Simulation summary

| Compound | Case | Method | Remark | Areal density of O(film)–Mo(electrode) contacts [per nm²] | Shortest distance from a film oxygen atom to an electrode molybdenum atom [Å] | Average O(film)–Mo(electrode) contact distance [Å] | Areal density of Zr(film)–Mo(electrode) contacts [per nm²] | Shortest distance from a film zirconium atom to an electrode molybdenum atom [Å] | Average Zr(film)–Mo(electrode) contact distance [Å] |
|---|---|---|---|---|---|---|---|---|---|
| short-circuited Mo(110)/Pca2_1-Hf<sub>0.5</sub>Zr<sub>0.5</sub>O<sub>2</sub>(001)/Mo(110) heterostructure | 8 cation planes thick, ordered alloy, at -1% biaxial strain, bcc Mo strained to fit the film, abrupt single-domain model, polarization counted from cubic fluorite, at the interface that the polarization points toward | r2SCAN+rVV10 | not checked against measurements | 9.0 | 2.05 | 2.13 | 14.2 | 2.82 | 3.21 |